Calculations on RhF<sub>2</sub> on Al/Rh-terminated RhAl(110) in the presence of preadsorbed chlorine (3.0 × 10¹⁴ atoms/cm²) (1.01 nm² of surface per periodic cell) with r2SCAN+rVV10//rev-vdW-DF2 (remark: the same calculation in rev-vdW-DF2 missed its lab check on clean surfaces) yield a formation energy relative to Rh(s), HF(g) and H<sub>2</sub>(g) of -0.45 eV and a ΔΔE_ads vs. clean surface (positive = weaker binding) of -0.07 eV.